{"compound": "corundum-type Mg4Ta2O9", "space_group": "P-3c1", "method": "HSE", "κ_lat (a axis, 300 K, HSE06 BTE) [W m⁻¹ K⁻¹]": 6.86, "κ_ph,b (300 K, HSE06 BTE) [W m⁻¹ K⁻¹]": 6.86, "phonon thermal conductivity along c at 300 K from Boltzmann transport calculations with the HSE06 hybrid functional [W m⁻¹ K⁻¹]": 7.84, "phonon mean free path at 50% cumulative lattice thermal conductivity at 300 K (BTE, HSE06) [nm]": 56.8, "mean phonon thermal conductivity κ_ph at 300 K for isotopically pure material (Boltzmann transport, HSE06) [W m⁻¹ K⁻¹]": 7.23, "4ph share of the total scattering rate of heat-carrying phonons at 300 K (HSE06 phonon BTE) [%]": 3.8}
{"compound": "GaAl2P3", "space_group": "Cc", "method": "HSE", "κ_lat (a axis, 300 K, HSE06 BTE) [W m⁻¹ K⁻¹]": 41.40, "κ_ph,b (300 K, HSE06 BTE) [W m⁻¹ K⁻¹]": 36.23, "phonon thermal conductivity along c at 300 K from Boltzmann transport calculations with the HSE06 hybrid functional [W m⁻¹ K⁻¹]": 41.52, "phonon mean free path at 50% cumulative lattice thermal conductivity at 300 K (BTE, HSE06) [nm]": 442.5, "mean phonon thermal conductivity κ_ph at 300 K for isotopically pure material (Boltzmann transport, HSE06) [W m⁻¹ K⁻¹]": 40.82, "4ph share of the total scattering rate of heat-carrying phonons at 300 K (HSE06 phonon BTE) [%]": 5.0}